Simulation summary

the reaction NBN* → BN* + N* on Mo(110) by optB88-vdW//rev-vdW-DF2 (remark: not checked against measurements) -> ΔE_r (each adsorbed species calculated separately) -0.24 eV
otherwise hydrogen-terminated 4H-SiC(0001) surface with steps one bilayer high, reaction H2(g) + Cl* → H* + HCl(g) (exchange with a surface group; the two bonds swap partners) at a surface C atom at a step's edge, C-H at a neighbouring site, 2.62 nm² periodic surface cell by HSE06-D3(BJ)//r2SCAN+rVV10 (remark: not checked against measurements; other bonds change too) -> reaction energy from separated reactants to separated products -1.20 eV, E_rxn with the gaseous product still adsorbed, relative to the separated reactants -1.43 eV, E_des (product) 0.23 eV
surface reaction Ti(N(CH3)2)(NH2)(ads) + H(ads) → Ti(NH2)(ads) + HN(CH3)2(ads) on N/Ti-terminated TiN(100) by RPBE//rev-vdW-DF2 (remark: this method puts whole depositions too far uphill) -> ΔE_r (each adsorbed species calculated separately) 0.98 eV
clean iridium (111) surface, reaction F* + H* → HF (ligand's removal by adsorbed hydrogen; following HF → F* + H*), periodic surface cell, 1.02 nm² by RPBE//r2SCAN+rVV10 (remark: not checked against measurements) -> reaction energy ΔE_r to the isolated products -0.33 eV, reaction energy, final state = products on the surface before desorption -0.23 eV, E_des (product) -0.11 eV